DFT results

Compound & Symmetry & Functional & Result \\
\hline
Co$_3$Ru & P$\bar{6}$m2 & DFT-r2SCAN & NN Co–Co separation 2.46 Å; nearest-neighbour Co–Ru distance 2.55 Å \\
Ba$_5$SrPt$_3$ & P2/m & DFT-r2SCAN & nearest-neighbour Sr–Pt distance 3.07 Å; nearest-neighbour Ba–Pt distance 3.12 Å \\
Ho$_5$Ir$_2$O$_{12}$ & C2/m & DFT-r2SCAN & nearest-neighbour Ir–O distance 1.95 Å; nearest-neighbour Ho–O distance 2.27 Å \\
TlAgNpBr6 & P-31c & r2SCAN+U & nearest-neighbour Np–Br distance 2.78 Å; nearest-neighbour Ag–Br distance 2.88 Å; nearest-neighbour Tl–Br distance 3.30 Å \\
Sc$_3$Ni$_8$Au & R3m & DFT-r2SCAN & NN Ni–Ni separation 2.38 Å; nearest-neighbour Sc–Ni distance 2.72 Å; nearest-neighbour Ni–Au distance 2.80 Å \\
K2RhBr5 & Cmcm & r2SCAN+rVV10 & nearest-neighbour Rh–Br distance 2.50 Å; nearest-neighbour K–Br distance 3.31 Å \\
Y$_4$Sb$_2$PSe & P2/m & r2SCAN+rVV10 & nearest-neighbour Y–P distance 2.86 Å; nearest-neighbour Y–Se distance 2.94 Å; nearest-neighbour Y–Sb distance 3.00 Å \\
K$_2$Sr$_3$Si$_3$O$_{10}$ & C2/c & DFT-r2SCAN & nearest-neighbour Si–O distance 1.60 Å; nearest-neighbour Sr–O distance 2.44 Å; nearest-neighbour K–O distance 2.75 Å \\
Th$_4$PSe$_4$ & C2/m & r2SCAN+rVV10 & nearest-neighbour Th–P distance 2.81 Å; nearest-neighbour Th–Se distance 2.97 Å \\
CaCrNb$_2$N$_4$ & Cmcm & DFT-r2SCAN & nearest-neighbour Cr–N distance 1.87 Å; nearest-neighbour Nb–N distance 2.03 Å; nearest-neighbour Ca–N distance 2.41 Å \\
Mn3Pa2O8 & C2/m & r2SCAN+U & nearest-neighbour Pa–O distance 2.07 Å; nearest-neighbour Mn–O distance 2.12 Å \\
La$_4$Ge$_2$Te & I$\bar{4}$2d & DFT-r2SCAN & nearest-neighbour La–Ge distance 3.03 Å; nearest-neighbour La–Te distance 3.24 Å \\
Mg$_2$Ni$_2$Ga & Immm & DFT-r2SCAN & nearest-neighbour Ni–Ga distance 2.35 Å; nearest-neighbour Mg–Ni distance 2.70 Å \\
Fr$_2$Rh$_3$Se$_4$ & Fmmm & r2SCAN+rVV10 & nearest-neighbour Rh–Se distance 2.45 Å; nearest-neighbour Fr–Se distance 3.66 Å \\
Sc$_4$CoRu$_3$ & I4/mmm & DFT-r2SCAN & nearest-neighbour Sc–Ru distance 2.74 Å; nearest-neighbour Sc–Co distance 2.77 Å \\
Ca$_2$NiRhGe$_2$ & P$\bar{4}$m2 & DFT-r2SCAN & nearest-neighbour Ni–Ge distance 2.47 Å; nearest-neighbour Rh–Ge distance 2.47 Å; nearest-neighbour Ca–Ni distance 3.03 Å \\
TaNi2Sb2 & Pnma & r2SCAN+rVV10 & NN Ni–Ni separation 2.45 Å; nearest-neighbour Ni–Sb distance 2.59 Å; nearest-neighbour Ta–Ni distance 2.59 Å \\
Y$_4$AlTe & Pnma & DFT-r2SCAN & nearest-neighbour Y–Al distance 3.02 Å; nearest-neighbour Y–Te distance 3.11 Å \\
C$_4$H$_{12}$O$_{10}$Sr & P$\bar{1}$ & r2SCAN+rVV10 & nearest-neighbour H–O distance 0.97 Å; nearest-neighbour H–C distance 1.10 Å; nearest-neighbour C–O distance 1.25 Å; nearest-neighbour Sr–O distance 2.54 Å \\
RbV$_2$(PO$_4$)$_3$ & C2 & r2SCAN+U & nearest-neighbour P–O distance 1.51 Å; nearest-neighbour V–O distance 1.85 Å; nearest-neighbour Rb–O distance 2.83 Å \\
LaPtF$_7$ & P2$_1$/c & DFT-r2SCAN & nearest-neighbour Pt–F distance 1.94 Å; nearest-neighbour La–F distance 2.31 Å \\
TlMn$_2$Cl$_5$ & Cmcm & r2SCAN+U+rVV10 & nearest-neighbour Mn–Cl distance 2.47 Å; nearest-neighbour Tl–Cl distance 3.14 Å \\
SrAg$_5$Al$_7$ & Imm2 & DFT-r2SCAN & nearest-neighbour Ag–Al distance 2.64 Å; NN Al–Al separation 2.64 Å; NN Ag–Ag separation 2.74 Å; nearest-neighbour Sr–Al distance 3.26 Å \\
MgTi2Ni3 & P4/mmm & DFT-r2SCAN & nearest-neighbour Ti–Ni distance 2.47 Å; nearest-neighbour Mg–Ni distance 2.80 Å \\
LaZrS$_3$ & Pnma & DFT-r2SCAN & nearest-neighbour Zr–S distance 2.53 Å; nearest-neighbour La–S distance 2.98 Å \\
CaCo$_2$In$_3$ & Cmcm & DFT-r2SCAN & nearest-neighbour Co–In distance 2.67 Å; nearest-neighbour Ca–Co distance 3.12 Å \\
niobium oxydibromide (NbOBr$_2$) & C2 & r2SCAN+rVV10 & nearest-neighbour Nb–O distance 1.82 Å; nearest-neighbour Nb–Br distance 2.58 Å \\
SrLaMgZn & F-43m & DFT-r2SCAN & nearest-neighbour La–Mg distance 3.41 Å; nearest-neighbour Sr–Mg distance 3.41 Å; nearest-neighbour Sr–Zn distance 3.41 Å \\
LaYAs$_2$ & R$\bar{3}$m & r2SCAN+rVV10 & nearest-neighbour Y–As distance 2.94 Å; nearest-neighbour La–As distance 3.05 Å \\
PtAu$_2$Al$_6$ & Immm & DFT-r2SCAN & nearest-neighbour Pt–Al distance 2.54 Å; nearest-neighbour Au–Al distance 2.60 Å \\
Rb$_3$TlCe$_2$Se$_6$ & C2/m & r2SCAN+rVV10 & nearest-neighbour Ce–Se distance 2.88 Å; nearest-neighbour Tl–Se distance 3.19 Å; nearest-neighbour Rb–Se distance 3.28 Å \\
Y$_4$AgAu$_2$ & R$\bar{3}$m & DFT-r2SCAN & nearest-neighbour Y–Au distance 2.97 Å; nearest-neighbour Y–Ag distance 3.10 Å \\